Computed values

* the aqueous equilibrium [Fe(C6H5O2)(H2O)4]²⁺ ⇌ [Fe(C6H4O2)(H2O)4]⁺ + H⁺, ligand, in any protonation state: catecholate: r2SCAN-D4/SMD//B3LYP-D4 with 12 explicit outer waters (remark: the same calculation in ωB97M-V/SMD missed its lab check; the method's mean absolute error on like measurements is 2.6 log units; a ligand is largely a radical, so the oxidation state is only formal) pK_a at 25 °C -5.1
* non-polar orthorhombic (Pbcn) HfO2 with Zr on 25% of the cation sites, with the dopants filling adjacent cation planes in turn, normal to the polar phase's c axis, stress-free, Hf24Zr8O64 cell: HSE06 on r2SCAN+rVV10 geometries theoretical electronic band gap (counting any defect levels) 6.40 eV
* Cl-loss channel forming HfCl<sub>2</sub>(O<sub>2</sub>CH)⁻ in DEA to gaseous HfCl<sub>3</sub>(O<sub>2</sub>CH): r2SCAN-D4//ωB97X-D3(BJ) (remark: not checked against measurements) 0 K thermochemical threshold energy 4.20 eV
* Ru(0001), with a full layer of H in fcc hollows, O atom (bonded to O, and to Ru of the surface) of intact adsorbed O2, coverage 0.99 per nm²: RPBE ΔSCF on r2SCAN+rVV10 geometries (remark: at best metastable, as a reacted form is lower; a bond of the surface opens) binding energy of the O 1s photoemission line (zero at the Fermi level, calibrated using one measured line) 530.47 eV
* Si(001)-(2×1):H surface with SB steps of the nonrebonded type, bare only at the reaction site, reaction CH3* + H* → CH4(g) (recombinative desorption) at two neighbouring atoms of a step's edge (Si-CH3 and Ge-H), cell cross-section 4.73 nm² parallel to the surface: HSE06-D3(BJ)//r2SCAN+rVV10 (remark: not checked against measurements; a state with two lone dangling bonds may have a lower, spin-polarized form; its electronic state is in doubt) reaction energy including product desorption 1.74 eV, ΔE<sub>r</sub> to the adsorbed product state, prior to desorption 1.56 eV, E<sub>des</sub> of the gaseous product 0.18 eV
* monoclinic HfO2 (space group P21/c), F on O's site next to F on O's site, charge -2, on the O site with 3 Hf at 2.04 to 2.14 Å, atom: F with 3 Hf at 2.16 to 2.80 Å, 1 F at 2.29 Å and 4 O at 2.43 to 2.74 Å, part of the defect: PBEsol ΔSCF on r2SCAN geometries (remark: such values missed their lab check, which had only other elements) F 1s BE shift referenced to the fluorine-on-oxygen defect with charge +1 -1.69 eV
* OH-terminated amorphous InGaZnO<sub>4</sub> (6.9 OH nm⁻²), Cl atom (in Cl4Ta; bonded to Ta; accepting an H bond from O; one of 2 alike) of reacted TaCl5 (split into Cl4Ta (on In and O) and Cl (on Ga)), adsorbate coverage of 0.86 per nm²: r2SCAN+rVV10 (remark: one small patch, and a learned potential made the glass; the surface is metastable, as it has a lower form; other products may be lower) d(Cl–Ta) 2.36 angstrom, r(H···A) as hydrogen-bond acceptor from O–H 2.39 angstrom, height h above the top non-H atom of the adsorbate-free slab 1.7 angstrom
* octafluorocyclobutane adsorbed on hydroxylated monoclinic ZrO2(-111), with 4.5 bridging OH per nm², coverage 0.75 per nm², intact: ωB97M-V//r2SCAN+rVV10 (remark: not checked against measurements) adsorbate binding energy E<sub>b</sub> (more negative = stronger binding) -0.64 eV
* aqueous oxidation of the Si-H bond of Si(OSiH3)3-H (a cluster model of silicon's native oxide) by H2O2 with H3O⁺, multi-step oxidation pathway, 3 extra explicit waters, 1 mol L⁻¹ pre-associated etchant: r2SCAN-D4/SMD//B3LYP-D4 (remark: this method missed its lab check) effective activation Gibbs energy at 25 °C (maximum rise above the lowest preceding minimum, reactants included) 79.7 kJ/mol, log10 of the pseudo-first-order Eyring rate constant per bond in s⁻¹ at 25 °C and 1 mol/L preassociated etchant -1.2
* sphalerite-type Al<sub>0.83</sub>Sc<sub>0.17</sub>N with Lu occupying 2.08% of the cation sublattice, zero stress, one Al<sub>39</sub>Sc<sub>8</sub>LuN<sub>48</sub> special quasirandom structure (SQS): r2SCAN+rVV10 average effective coordination number of N 3.9, mean bond distance of N to its bonded neighbours 1.923 angstrom
* W(211) slab: RPBE work function 4.12 eV
* gaseous BCl2(OiPr), name: dichloro(isopropoxy)borane: ωB97M-V//ωB97X-D3(BJ) (remark: not checked against measurements; the ion is at best metastable) anion vertical electron detachment energy (VEDE) 1.12 eV
* gaseous ZrHCl⁺, cation of: chlorohydridozirconium: ωB97M-V//ωB97X-D3(BJ) multiplicity of the most stable spin state 2
* β-Si<sub>3</sub>N<sub>4</sub>(0001) slab carrying 6.0 OH and 6.0 NH surface groups per nm², MoO2Br2 adsorbed, cell footprint 1.50 nm²: r2SCAN+rVV10 (remark: the slab has a lower form) change in the surface-normal dipole moment per cell on adsorption, positive if its positive end is on the vacuum side 0.20 e Å, zero-point energy correction to the adsorption energy 0.01 eV, harmonic adsorption entropy at 250 °C and 1 bar -193 J/(mol K)
* hexagonal InN (space group P6<sub>3</sub>mc), Sb_N at the inversion domain boundary with the IDB* structure on the (10-10) plane, in the q = 0 charge state: HSE06 on r2SCAN geometries (remark: not checked against measurements) ΔE<sub>seg</sub> (site adjacent to the fault plane, nearest position, negative = segregation favored) 0.176 eV, segregation energy at the lowest-energy site near the fault (negative = bound) -0.026 eV
* bixbyite In2O3 (space group Ia-3), F on O's site next to N on O's site, charge +1, spin 1/2, about C1 symmetry, nucleus: O with 4 In at 2.17 to 2.22 Å, 2.91 Å from the atom with the most spin: r2SCAN on HSE06 geometries (remark: in a test radical the isotropic part was over 25% off the all-electron value) isotropic part of the ¹⁷O hyperfine tensor -9.34 MHz, axial component of the ¹⁷O hyperfine tensor, (A∥ − A<sub>iso</sub>)/2 -7.95 MHz